Computed values

formula & case & theory & remark & initial-state Si 2p BE with the defect minus that without it, for one atom 3.8 Å from the defect center [eV] & mean defect-induced chemical shift of the silicon 2p binding energy (initial state, 2 atoms at 3.9 Å from the defect centre) [eV] & initial-state Si 2p BE with the defect minus that without it, for one atom 4.1 Å from the defect center [eV] & initial-state O 1s BE with the defect minus that without it, for one atom 4.1 Å from the defect center [eV] & mean defect-induced chemical shift of the oxygen 1s binding energy (initial state, 2 atoms at 4.2 Å from the defect centre) [eV] & initial-state Si 2p BE with the defect minus that without it, for one atom 4.2 Å from the defect center [eV] \\
\hline
Hf0.5Zr0.5O2/SiO2 on Si(001) & Si dangling bond (backed by two Si and one O) (charge 0; spin moment 1 μB; 0.5 Å into the Si from the Si/SiO2 interface at the channel's lower face; nearest its centre are Si at 0.0 Å, O at 1.6 Å and Si at 2.3 Å) in a stack & PBEsol on HSE06 geometries & atoms' shifts narrowly missed their lab check; one small model of the interface & 0.01 & 0.00 & 0.00 & 0.02 & -0.01 & 0.01 \\